Crystal, System, Theory, Remark, Initial-state Ga 1s binding-energy shift (relative to its element's mean in the defect-free film) [eV], Initial-state Ga 1s binding-energy shift (relative to the same atom without the defect) [eV]
low-density amorphous structure of InGaZnO₄ at 5.24 grams per cubic centimetre, "Ga atom (bonded to 4 O; 3.35 Å from the defect) at an O vacancy holding two H (charge 0; as two H on metals; the missing O was bonded to 2 In and 2 Zn; nearest metals Zn at 2.1 Å, In at 2.2 Å, Zn at 2.6 Å, In at 3.2 Å and Ga at 3.4 Å)", r2SCAN meta-GGA, not checked against measurements; a learned potential made the glass; includes a lasting rearrangement of the glass; with the core hole its sign may differ, 0.26, 0.25